DFT results

Ti4CN2 in #65, spin-orbit: if heavy by anisotropic Eliashberg theory in r2SCAN → superconducting temperature by anisotropic Eliashberg theory in r2SCAN, with any correction for spin-orbit coupling 0.0 K
CdSb2 in Pna21 by r²SCAN → formation energy -0.07 eV per atom
V2CrO4 in #74 by r2SCAN+U → formation energy -2.33 eV per atom
Al6Zn8Cu3Sr2(01-12) surface in #166 by PBEsol → surface energy 1.24 J/m²
MgS5 in P42 by HSE06 → computed band gap 2.95 eV
Ga4IrCa in #51 by r2SCAN with the coupling to phonons → Sommerfeld coefficient γ in r2SCAN 4.13 mJ/(mol K²)
strontium tantalum oxynitride (SrTaO2N) in #9 by r2SCANh (remark: without LO-TO splitting) → highest zone-center phonon 1005 cm⁻¹
GeSeS in C2, (001) surface by r²SCAN → surface energy 0.26 J/m²
Al3La4 in #139 by r2SCAN, from the optical spectrum → plasma energy of the free electrons 2.60 eV
Fe3BiLa2O9 in #158 by r2SCAN+U → bulk modulus 155 GPa
SnCdCuCs4As in #11 by r²SCAN → bulk modulus 13 GPa
lithium aluminum diselenide (LiAlSe2) in #115, temperature: 300, grain: 20 by r2SCAN+rVV10 → lattice thermal conductivity along c at 300 K by the Boltzmann equation in r2SCAN 9.37 W/(m K)